Simulation summary

## KNaHOCl (Pm)
MACE-MPA-0 (machine-learned potential) results
speed of sound (shear waves, polycrystal): 1.975 km s⁻¹
Debye temperature from elastic wave velocities: 246.5 K

## Pb3SnTe4 (C2/m)
DFT (PBEsol) results
remark: doubtful
direction-averaged hole mass mh (harmonic mean): 0.083 m_e

## Ba2Ge3Sn (Pmm2)
HSE06 hybrid DFT results
calculated E_gap: 0.00 eV

## PdNiInSn (F-43m)
mBEEF results
remark: doubtful: it includes the strain energy of another functional's geometry
formation enthalpy: -0.27 eV atom⁻¹

## K2Li4LaAcAs4 (C2/m)
r2SCAN meta-GGA results
minimum distance from La to its nearest neighbors: 3.170 Å
maximum first-shell bond length around lanthanum: 3.404 Å

## Ba2WO5 (C2/c)
HSE06 hybrid DFT results
formation enthalpy: -2.65 eV atom⁻¹

## ordered Al0.6Ga0.4Sb0.4As0.6 (Cm), +1% biaxial strain in the (001) plane
HSE06 hybrid DFT results
mean atomic volume: 25.6 Å³/atom

## SnHg2Cd2S5 (Imm2)
DD-PBE0 results
calculated E_gap: 0.92 eV

## vanadium monoselenide (VSe) (P63/mmc), -2.4% biaxial strain in the (0001) plane, other dimensions held
MACE-MPA-0 (machine-learned potential) results
remark: not the ground state; without LO-TO splitting
maximum zone-center phonon frequency (no LO-TO splitting): 214 1/cm

## cadmium pyrophosphate (Cd2P2O7) (C2/m), on the lattice of Co2P2O7
GW (G₀W₀@HSE06) results
calculated direct gap Eg,dir: 7.596 eV

## MnAu2Ga (Fm-3m)
HSE06 hybrid DFT results
lowest ω_opt(Γ) (< 0 if imaginary): 70.93 1/cm

## ZrCuSi (P-6m2)
r2SCAN meta-GGA results
formation enthalpy: -0.67 eV atom⁻¹

## MgZrIrCu (F-43m)
r2SCAN meta-GGA results
lowest ω_opt(Γ) (< 0 if imaginary): 108.3 1/cm

## ScMn3Pb2 (P-3m1)
TM results
remark: not the ground state; doubtful: it includes the strain energy of another functional's geometry
energy relative to the composition-weighted average of Sc2Pb and Mn2Pb in their P63/mmc forms: -26.76 meV per atom

## SrNiSi2 (R3m)
r²SCAN+rVV10 results
near-Fermi-level density of states (DOS, window half-width ≈ 0.2 eV): 0.310 states/eV per atom
Fermi velocity averaged over the Fermi surface: 4.837 10⁵ m/s

## Sr3Bi2Se6 (R-3m), -1% uniaxial strain along [1-100]
r²SCAN+D3(BJ) results
calculated E_gap: 1.02 eV

## CaMgAgGa (F-43m)
DFT (PBEsol) results
mean atomic volume: 20.6 Å³/atom

## hafnium monoboride (HfB) (Cmcm)
HSEsol+SOC results
near-Fermi-level density of states (DOS, window half-width ≈ 0.2 eV): 0.323 states/eV per atom
Fermi velocity averaged over the Fermi surface: 6.527 10⁵ m/s

## TiCuZnIn (F-43m)
optB88-vdW results
formation enthalpy: -0.02 eV atom⁻¹

## BaMgSe2 (Cmcm), on the lattice of BaMgS2
PET-OMat-S (machine-learned potential) results
remark: without LO-TO splitting
maximum zone-center phonon frequency (no LO-TO splitting): 357 1/cm

## Y3NbRu4 (P4/mmm)
TM results
mean atomic volume: 18.3 Å³/atom

## SrAuAs (Cmcm)
mBEEF results
calculated E_gap: 0.52 eV

## germanium ditelluride (GeTe2) (P21/c), at 6 GPa
r²SCAN+D3(BJ) results
lowest ω_opt(Γ) (< 0 if imaginary): 31.66 1/cm

## HgCuSTe (R3m)
MACE-MPA-0 (machine-learned potential) results
compression modulus: 43 GPa